{"compound": "Cs₂K₂OBr₂", "space_group": "I4/mmm", "method": "PBEsol", "theoretical smallest direct gap [eV]": 1.420}